{"compound": "rock-salt BaS", "space_group": "Fm-3m, cubic", "system": "(110) surface plane, 13.3 Å thick layer", "method": "WC", "remark": "doubtful: it includes the strain energy of another functional's geometry", "surface energy [J/m^2]": 0.71}
{"compound": "CdZnSe2", "space_group": "R3m, rhombohedral", "system": "(11-20) surface plane, 6.2 Å thick layer", "method": "AM05", "remark": "doubtful: it includes the strain energy of another functional's geometry", "surface energy [J/m^2]": 0.35}
{"compound": "GeSiO4", "space_group": "I4_1md, tetragonal", "system": "(110) surface plane, 6.5 Å thick layer", "method": "MACE-MPA-0 (machine-learned potential)", "surface energy [J/m^2]": 0.94}
{"compound": "TiW2", "space_group": "Fmmm, orthorhombic", "system": "(100) surface plane, 6.3 Å thick layer", "method": "EAM (force field)", "surface energy [J/m^2]": 2.46}
{"compound": "ScInN2", "space_group": "R-3m, rhombohedral", "system": "(11-20) surface plane, 8.2 Å thick layer", "method": "r²SCAN+D3(BJ)", "surface energy [J/m^2]": 2.65}
{"compound": "NiCu5", "space_group": "C2/m, monoclinic", "system": "(010) surface plane, 7.5 Å thick layer", "method": "EAM (force field)", "surface energy [J/m^2]": 2.29}
{"compound": "HfSnO4", "space_group": "P21/m", "system": "(010) surface, 3.5 Å film", "method": "DFT (PBEsol)", "remark": "doubtful: it includes the strain energy of another functional's geometry", "surface energy [J/m^2]": 0.99}
{"compound": "V2RuFe", "space_group": "P4/mmm, tetragonal", "system": "(110) surface plane, 8.3 Å thick layer", "method": "SevenNet-l3i5 (machine-learned potential)", "surface energy [J/m^2]": 2.14}
{"compound": "Ta2CuAl", "space_group": "Pmmm", "system": "(110) surface, 9.2 Å film", "method": "PET-OMAD-S (machine-learned potential)", "surface energy [J/m^2]": 2.15}
{"compound": "Li2PtF6", "space_group": "P4_2/mnm, tetragonal", "system": "(001) surface plane, 4.6 Å thick layer", "method": "rSCAN", "remark": "doubtful: it includes the strain energy of another functional's geometry", "surface energy [J/m^2]": 0.40}
{"compound": "CrAlB3", "space_group": "Cm, monoclinic", "system": "(010) surface plane, 8.8 Å thick layer", "method": "DFT (PBEsol)", "remark": "doubtful", "surface energy [J/m^2]": 2.74}
{"compound": "PtNiGe2", "space_group": "P21/m", "system": "(010) surface, 5.4 Å film", "method": "DFT (PBE)", "remark": "doubtful: it includes the strain energy of another functional's geometry", "surface energy [J/m^2]": 1.27}